First-principles data

- NbBeSi (#187): isotropic Eliashberg theory in PBEsol superconducting critical temperature T_c from the isotropic Eliashberg equations 0.4 K
- Sc2Tc (#139): DFT-PBEsol ω_log 12.6 meV, λ_L (clean limit) 61 nm, clean-limit coherence length 50 nm, superconducting gap anisotropy on the Fermi surface 57 %, λ⟨ω²⟩ 214 meV²
- SrSn3S4 (#160): DFT (r2SCAN) formation energy per atom -0.95 eV atom⁻¹
- SbIO6 (#148): DFT (r2SCAN) atomic volume 11.6 Å³/atom